Computed values

thermal ALD of RhAl on Al/Rh-terminated RhAl(110) using Rh(CH2CHCH2)3 and then Al(CH3)3, doses: 10 Pa for 2 s then 100 Pa for 10 s, with 5 s purges / a mean-field microkinetic model on rev-vdW-DF2 (worse than guessing on published processes) (remark: this model missed its lab check; the model has no sink for the precursor's carbon, so any that stays limits growth; no growth of RhAl, with solid C favoured; that may be false, as this functional puts deposition too far uphill; the co-reactant alone keeps depositing its own metal; not yet steady) / net Al growth per cycle (300 °C): 0.42 atoms/nm² / net Rh growth per cycle (300 °C): 0.00 atoms/nm²
thermal ALD of NiAl on Al/Ni-terminated NiAl(110) using Ni(CH2CHCH2)2 and then AlH(CH3)2, doses: 10 Pa for 2 s then 100 Pa for 10 s, with 5 s purges / a mean-field microkinetic model on optB88-vdW//rev-vdW-DF2 (worse than guessing on published processes) (remark: this model missed its lab check; growth from the precursor alone may be false; the model has no sink for the precursor's carbon, so any that stays limits growth; saturation is unsure, as dense layers rebuild the surface; the cycles deposit an excess of the co-reactant's metal, with solid C favoured; the co-reactant alone keeps depositing its own metal) / net Al growth per cycle (400 °C): 1000 atoms/nm² / net Ni growth per cycle (400 °C): 0.00 atoms/nm²
thermal ALD of Al3Ti on Al-terminated Al3Ti(110) from Ti(N(CH3)2)2Cl2, then AlI3, then H2, doses: 10 Pa for 2 s then 100 Pa for 10 s then 100 Pa for 10 s, with 5 s purges / a mean-field microkinetic model on rev-vdW-DF2 (worse than guessing on published processes) (remark: this model missed its lab check; growth from the precursor alone may be false; the model has no sink for the precursor's carbon, so any that stays limits growth; saturation is unsure, as dense layers rebuild the surface; no growth of Al3Ti, with solid TiC favoured; that may be false, as this functional puts deposition too far uphill) / net Al growth per cycle (200 °C): 0.00 atoms/nm² / net Ti growth per cycle (200 °C): 0.00 atoms/nm²
thermal ALD of CuAl2 on Al-terminated θ-CuAl2(001) from Cu(hfac)2, then AlH(CH3)2, doses: 10 Pa for 2 s then 100 Pa for 10 s, with 5 s purges, hfac: hexafluoroacetylacetonate / a mean-field microkinetic model on rev-vdW-DF2 (worse than guessing on published processes) (remark: this model missed its lab check; the precursor already loosens a ligand as it lands; the model has no sink for the precursor's carbon, so any that stays limits growth; saturation is unsure, as dense layers rebuild the surface; by-products leave only because the model's crowding weakens their binding; the cycles deposit an excess of the co-reactant's metal, off the film's composition, with solid Al2O3 favoured; the co-reactant alone keeps depositing its own metal) / net Al growth per cycle (400 °C): 200000 atoms/nm² / net Cu growth per cycle (400 °C): 1.0 atoms/nm²
thermal ALD of RuAl on Al-terminated RuAl(100) from [RuCl2(CO)3]2, then Al(CH3)3, then H2, doses: 10 Pa for 2 s then 100 Pa for 10 s then 100 Pa for 10 s, with 5 s purges / a mean-field microkinetic model on RPBE//rev-vdW-DF2 (worse than guessing on published processes) (remark: this model missed its lab check; growth from the precursor alone may be false; the model has no sink for the precursor's carbon, so any that stays limits growth; self-limited growth, off the film's composition) / net Al growth per cycle (400 °C): 0.00 atoms/nm² / net Ru growth per cycle (400 °C): 3.0 atoms/nm²